According to PBEsol, a neutral vacant B site (Va_B) in schiavinatoite (BNbO4) (supercell size: 36 atoms) (remark: doubtful: the moment doesn't fit the electron count, so bands are partly filled on this k-mesh) has a total magnetization of the cell of 2.846 μ_B and a maximum local spin moment of 0.481 μ_B.

According to PBE+D3(BJ), As substituting for Te (site 2 of 4) in InGa3Te4 (P3m1) (1 in 16) (remark: doubtful) has a total magnetization of the cell of 0.492 μ_B and a maximum local spin moment of 0.024 μ_B.

According to LDA, a Br dopant on a S site (Br_S) in ordered W0.5Mo0.5S0.5Te1.5 (P3m1) (ε_biaxial = +2.4%, strain plane (0001) in the ordered-cell basis, doping level 1/4) (remark: doubtful) has a total magnetization of the cell of 0.001 μ_B and a maximum local spin moment of 0.000 μ_B.

At the PBE+U level, a neutral vacant vanadium site (Va_V) (5-fold site) in divanadium pentoxide (Pnma) (supercell size: 28 atoms) shows a total magnetization of the cell of 1 μ_B and a maximum local spin moment of 0.671 μ_B.